Formula  Theory  Perpendicular height of iridium measured from the outermost atoms of the clean surface [Å]  off-site displacement of Ir [Å]  Distance from the iridium atom to its nearest rhodium neighbor [Å]  Bader charge on Ir [e]  Largest host-lattice atomic displacement u_max [Å]
single Ir_Rh defect on a site 4.5 Å under the stepped (211) surface of Rh  rev-vdW-DF2  -4.54  0.00  2.68  -0.12  0.01